First-principles data

Formula & Space group & System & Method & Remark & Result \\
\hline
trigonal Au$_7$Ag$_2$ & P-31m & - & MACE-MPA-0 (machine-learned potential) & - & c$_{44}$ 19.61 GPa; ν (Hill average) 0.412; longitudinal sound velocity v$_l$ (polycrystalline) 3.032 km/s; polycrystalline transverse sound velocity 1.173 km/s; Debye temperature from elastic constants 151.0 K \\
trigonal In$_3$Ga$_2$BP$_6$ & P3m1 & - & PET-OMAD-S (machine-learned potential) & - & c$_{44}$ 31.67 GPa; ν (Hill average) 0.302; calculated Vickers hardness (empirical relation) 5.119 GPa; longitudinal sound velocity v$_l$ (polycrystalline) 5.189 km/s; polycrystalline transverse sound velocity 2.765 km/s; Debye temperature from elastic constants 332.1 K \\
IrCu3Al3 & R3m & - & SevenNet-l3i5 (machine-learned potential) & - & c$_{44}$ 51.53 GPa; ν (Hill average) 0.332; longitudinal sound velocity v$_l$ (polycrystalline) 5.317 km/s; polycrystalline transverse sound velocity 2.667 km/s; Debye temperature from elastic constants 372.7 K \\
hexagonal La$_3$Ag$_3$Si$_2$Ge & P-62m & - & PET-OMat-S (machine-learned potential) & - & c$_{44}$ 46.98 GPa; ν (Hill average) 0.290; longitudinal sound velocity v$_l$ (polycrystalline) 3.986 km/s; polycrystalline transverse sound velocity 2.168 km/s; Debye temperature from elastic constants 252.0 K \\
tetragonal AgRuNi$_2$C & P4/mmm & using the MgRuNi$_2$C cell parameters & MACE-MPA-0 (machine-learned potential) & - & c$_{44}$ 48.60 GPa; ν (Hill average) 0.340; longitudinal sound velocity v$_l$ (polycrystalline) 5.612 km/s; polycrystalline transverse sound velocity 2.765 km/s; Debye temperature from elastic constants 406.5 K \\
Pt5NiPdSi2 & I-4m2 & - & PET-OMat-S (machine-learned potential) & - & c$_{44}$ 51.25 GPa; ν (Hill average) 0.368; longitudinal sound velocity v$_l$ (polycrystalline) 4.147 km/s; polycrystalline transverse sound velocity 1.893 km/s; Debye temperature from elastic constants 251.2 K \\
rhombohedral Ti$_5$Pt$_4$NiGe$_5$ & R3m & - & PET-OMat-S (machine-learned potential) & - & c$_{44}$ 54.34 GPa; ν (Hill average) 0.325; longitudinal sound velocity v$_l$ (polycrystalline) 5.014 km/s; polycrystalline transverse sound velocity 2.555 km/s; Debye temperature from elastic constants 329.0 K \\
rhombohedral ordered Ga$_{0.6}$Al$_{0.4}$P$_{0.6}$As$_{0.4}$ & R3m & - & PET-OMAD-S (machine-learned potential) & - & c$_{44}$ 36.25 GPa; ν (Hill average) 0.266; calculated Vickers hardness (empirical relation) 6.218 GPa; longitudinal sound velocity v$_l$ (polycrystalline) 5.713 km/s; polycrystalline transverse sound velocity 3.226 km/s; Debye temperature from elastic constants 385.8 K \\
Co5Ge & P-3m1 & - & MACE-MPA-0 (machine-learned potential) & doubtful: the cell is unstable against strain in DFT & c$_{44}$ 45.79 GPa; ν (Hill average) 0.403; longitudinal sound velocity v$_l$ (polycrystalline) 5.481 km/s; polycrystalline transverse sound velocity 2.213 km/s; Debye temperature from elastic constants 331.6 K \\
hexagonal Ti$_2$AlO & P6$_3$/mmc & - & MACE-MPA-0 (machine-learned potential) & - & c$_{44}$ 111.5 GPa; ν (Hill average) 0.282; longitudinal sound velocity v$_l$ (polycrystalline) 7.939 km/s; polycrystalline transverse sound velocity 4.376 km/s; Debye temperature from elastic constants 619.0 K \\
ScMnRh2 & P4/mmm & - & PET-OMat-S (machine-learned potential) & - & c$_{44}$ 75.40 GPa; ν (Hill average) 0.309; longitudinal sound velocity v$_l$ (polycrystalline) 5.224 km/s; polycrystalline transverse sound velocity 2.748 km/s; Debye temperature from elastic constants 368.3 K \\
rhombohedral Sn$_2$Si$_5$ & R3m & - & PET-OMat-S (machine-learned potential) & - & c$_{44}$ 36.61 GPa; ν (Hill average) 0.239; calculated Vickers hardness (empirical relation) 6.151 GPa; longitudinal sound velocity v$_l$ (polycrystalline) 5.697 km/s; polycrystalline transverse sound velocity 3.335 km/s; Debye temperature from elastic constants 379.2 K \\
rhombohedral Mn$_2$SbBi & R-3m & - & PET-OMat-S (machine-learned potential) & - & c$_{44}$ 32.09 GPa; ν (Hill average) 0.385; longitudinal sound velocity v$_l$ (polycrystalline) 3.260 km/s; polycrystalline transverse sound velocity 1.408 km/s; Debye temperature from elastic constants 166.5 K \\
tetragonal W$_2$FePt$_9$ & P4/mmm & - & PET-OMat-S (machine-learned potential) & - & c$_{44}$ 112.1 GPa; ν (Hill average) 0.337; longitudinal sound velocity v$_l$ (polycrystalline) 4.259 km/s; polycrystalline transverse sound velocity 2.114 km/s; Debye temperature from elastic constants 283.9 K \\
hexagonal Pd$_2$Pb & P6$_3$/mmc & - & PET-MAD-S 1.6 (machine-learned potential) & - & c$_{44}$ 13.14 GPa; ν (Hill average) 0.421; longitudinal sound velocity v$_l$ (polycrystalline) 3.268 km/s; polycrystalline transverse sound velocity 1.206 km/s; Debye temperature from elastic constants 155.3 K \\
rhombohedral V$_3$W$_3$RhGa & R3 & - & PET-OMat-S (machine-learned potential) & - & c$_{44}$ 118.5 GPa; ν (Hill average) 0.307; longitudinal sound velocity v$_l$ (polycrystalline) 5.374 km/s; polycrystalline transverse sound velocity 2.837 km/s; Debye temperature from elastic constants 386.1 K \\
tetragonal NpCuAsO & P4/nmm & - & MACE-MPA-0 (machine-learned potential) & - & c$_{44}$ 52.58 GPa; ν (Hill average) 0.296; longitudinal sound velocity v$_l$ (polycrystalline) 3.896 km/s; polycrystalline transverse sound velocity 2.097 km/s; Debye temperature from elastic constants 277.8 K \\
tetragonal Co$_4$CuIn$_5$ & P4/mmm & - & PET-OMat-S (machine-learned potential) & - & c$_{44}$ 59.85 GPa; ν (Hill average) 0.340; longitudinal sound velocity v$_l$ (polycrystalline) 4.137 km/s; polycrystalline transverse sound velocity 2.036 km/s; Debye temperature from elastic constants 272.1 K \\
trigonal Hf$_3$Ta$_2$VN$_6$ & P3m1 & - & SevenNet-l3i5 (machine-learned potential) & - & c$_{44}$ 111.2 GPa; ν (Hill average) 0.311; longitudinal sound velocity v$_l$ (polycrystalline) 5.863 km/s; polycrystalline transverse sound velocity 3.068 km/s; Debye temperature from elastic constants 460.7 K \\
trigonal Mg$_3$SiS$_2$F$_6$ & P-3m1 & - & SevenNet-l3i5+D3(BJ) (machine-learned potential) & - & c$_{44}$ 20.24 GPa; ν (Hill average) 0.335 \\
trigonal Ni$_3$PdRu$_4$Bi$_8$ & P-3m1 & - & PET-OMat-S (machine-learned potential) & - & c$_{44}$ 51.13 GPa; ν (Hill average) 0.333; longitudinal sound velocity v$_l$ (polycrystalline) 3.586 km/s; polycrystalline transverse sound velocity 1.794 km/s; Debye temperature from elastic constants 217.4 K \\
rhombohedral V$_2$Mn$_3$CoSn$_2$ & R3m & - & MACE-MPA-0 (machine-learned potential) & - & c$_{44}$ 46.48 GPa; ν (Hill average) 0.318; longitudinal sound velocity v$_l$ (polycrystalline) 4.861 km/s; polycrystalline transverse sound velocity 2.511 km/s; Debye temperature from elastic constants 348.4 K \\
rhombohedral MgScAu$_4$Zn$_2$ & R-3m & R-3m site ordering, fraction of unlike pairs = 50% & MACE-MPA-0 (machine-learned potential) & - & c$_{44}$ 15.64 GPa; max. Γ phonon freq. (computed cell) 257.7 cm-1; relative energy vs. the R-3m ordering with 100% heteroatomic pairs 20.80 meV/atom; ν (Hill average) 0.393; longitudinal sound velocity v$_l$ (polycrystalline) 3.221 km/s; polycrystalline transverse sound velocity 1.351 km/s \\
trigonal ScSiSe$_3$ & P-31m & - & PET-OMAD-S+D3(BJ) (machine-learned potential) & - & c$_{44}$ 17.13 GPa; ν (Hill average) 0.230 \\
rhombohedral ScBi$_2$Se$_4$ & R-3m & - & GFN1-xTB (tight binding) & doubtful: it relaxed to a cell whose proportions differ from the given one's by over 8% & c$_{44}$ 10.94 GPa; ν (Hill average) 0.329 \\
cubic LiCo$_3$C & Pm-3m & - & GGA-PBEsol & - & c$_{44}$ 71.14 GPa; largest on-site spin moment 0.715 μ_B; ν (Hill average) 0.281; longitudinal sound velocity v$_l$ (polycrystalline) 7.242 km/s; polycrystalline transverse sound velocity 3.998 km/s; Debye temperature from elastic constants 616.7 K \\
hexagonal Pd$_2$InTe & P-6m2 & - & MACE-MPA-0 (machine-learned potential) & - & c$_{44}$ 34.95 GPa; ν (Hill average) 0.381; longitudinal sound velocity v$_l$ (polycrystalline) 3.405 km/s; polycrystalline transverse sound velocity 1.494 km/s; Debye temperature from elastic constants 180.9 K \\
PdCu15 & P-6m2 & - & SevenNet-0 (machine-learned potential) & - & c$_{44}$ 39.62 GPa; ν (Hill average) 0.367; longitudinal sound velocity v$_l$ (polycrystalline) 4.766 km/s; polycrystalline transverse sound velocity 2.187 km/s; Debye temperature from elastic constants 319.8 K \\
trigonal ordered Hg$_{0.375}$Zn$_{0.625}$S$_{0.625}$Se$_{0.375}$ & P3m1 & - & Stillinger-Weber (force field) & - & c$_{44}$ 24.97 GPa; ν (Hill average) 0.343; longitudinal sound velocity v$_l$ (polycrystalline) 4.287 km/s; polycrystalline transverse sound velocity 2.098 km/s; Debye temperature from elastic constants 247.6 K \\
tetragonal ordered Cd$_{0.8}$Zn$_{0.2}$S & I-4m2 & - & PET-MAD-S 1.6 (machine-learned potential) & - & c$_{44}$ 26.31 GPa; ν (Hill average) 0.367; longitudinal sound velocity v$_l$ (polycrystalline) 4.327 km/s; polycrystalline transverse sound velocity 1.982 km/s; Debye temperature from elastic constants 230.2 K \\
hexagonal Ca$_3$PdGa$_3$Sn$_2$ & P-62m & - & PET-MAD-S 1.6 (machine-learned potential) & - & c$_{44}$ 42.99 GPa; ν (Hill average) 0.265; longitudinal sound velocity v$_l$ (polycrystalline) 4.219 km/s; polycrystalline transverse sound velocity 2.385 km/s; Debye temperature from elastic constants 278.5 K \\
tetragonal RuNi$_6$Cu & P4/mmm & - & MACE-MPA-0 (machine-learned potential) & - & c$_{44}$ 125.1 GPa; ν (Hill average) 0.298; longitudinal sound velocity v$_l$ (polycrystalline) 5.834 km/s; polycrystalline transverse sound velocity 3.130 km/s; Debye temperature from elastic constants 461.2 K \\